{"compound": "Ta3NbCN3", "space_group": "Cm", "system": "at 12 GPa", "method": "PET-OMAD-S (machine-learned potential)", "V/N [Å³ per atom]": 12.5}
{"compound": "rutile TiO2", "method": "r2SCAN", "remark": "without LO-TO splitting", "ω_max(Γ) [cm-1]": 815, "experiment": "highest zone-centre phonon = 826 cm⁻¹ (rutile, Raman-active B2g mode)"}
{"compound": "ordered GaSb0.25As0.75", "space_group": "P-43m", "method": "PET-OMAD-S (machine-learned potential)", "V/N [Å³ per atom]": 24.1}
{"compound": "Mo6C5", "space_group": "C2/m", "method": "SevenNet-0 (machine-learned potential)", "lowest zone-center optical phonon frequency (negative if imaginary) [cm-1]": -29.95}
{"compound": "CrSe2", "system": "sheet", "method": "r2SCAN", "magnetic moment per atom [μB/atom]": 0.76}
{"compound": "Zr2V2WRe", "space_group": "C2/m", "system": "+1.5% shear strain between [010] and [100]", "method": "PBEsol", "near-Fermi-level density of states (DOS, window half-width ≈ 0.2 eV) [states/eV per atom]": 0.802, "strain-induced change in total energy [meV atom⁻¹]": 0.826, "σ_shear [GPa]": 1.064}
{"compound": "Al3PAsSb", "space_group": "P3m1", "method": "PBEsol", "single-crystal elastic constant C13 [GPa]": 36.48, "single-crystal elastic constant C33 [GPa]": 134.9, "single-crystal elastic constant C44 [GPa]": 31.41, "Poisson's ratio (Hill)": 0.272, "empirical Vickers hardness estimate [GPa]": 5.494, "longitudinal wave velocity of the polycrystalline aggregate [km/s]": 5.724}
{"compound": "ordered Sc0.75In0.25N", "space_group": "R-3m", "system": "+3.6% [1-100] uniaxial strain, lateral dimensions fixed", "method": "PBE", "mean nearest-neighbour (NN) spacing [Å]": 2.282, "d_min(N–first shell) [Å]": 2.266, "longest N–neighbour distance in the first coordination sphere [Å]": 2.383}
{"compound": "SnZn3Pd3Ge", "space_group": "Pm", "system": "under biaxial strain of +1.2% in the (001) plane", "method": "PET-OMat-S (machine-learned potential)", "strain-induced change in total energy [meV atom⁻¹]": 1.037, "avg. in-plane stress (+ = tension) [GPa]": 0.845}
{"compound": "ordered GeS0.5Te0.5", "space_group": "Pmmn", "method": "PBEsol", "V/N [Å³ per atom]": 22.6}
{"compound": "ordered Sn0.25Ge0.375Si0.375", "space_group": "P3m1", "system": "at 8 GPa", "method": "PBEsol", "remark": "without LO-TO splitting", "ω_max(Γ) [cm-1]": 449}
{"compound": "Ti7NbC4", "space_group": "R3m", "system": "-1.2% biaxial strain in the (10-10) plane", "method": "PBE", "V/N [Å³ per atom]": 13.3}